Calculated properties

formula & symmetry & system & method & result \\
\hline
PbCu2O4 & I41/a & double counting: following, kelvin: 600 & r²SCAN+DMFT at 600 K, paramagnetic & paramagnet's largest lasting local moment along one axis by DMFT 0.78 μB \\
LiCaMg$_4$Cr$_4$Si$_5$O$_{20}$(AsO$_4$) & I$\bar{4}$c2, tetragonal & double counting: following, kelvin: 600 & r²SCAN+DMFT at 600 K, paramagnetic & paramagnet's largest lasting local moment along one axis by DMFT 2.90 μB; largest instantaneous local moment along one axis by DMFT 3.05 μB \\
ZrVZn4 & F-43m & double counting: fixed, kelvin: 600 & r²SCAN+DMFT at 600 K with a fixed double counting, paramagnetic & paramagnet's largest lasting local moment along one axis by DMFT 1.94 μB; largest instantaneous local moment along one axis by DMFT 2.61 μB \\
Sr$_2$MnO$_3$I & P4/nmm, tetragonal & double counting: following, kelvin: 600 & r²SCAN+DMFT at 600 K, paramagnetic & paramagnet's largest lasting local moment along one axis by DMFT 3.81 μB; largest instantaneous local moment along one axis by DMFT 3.89 μB \\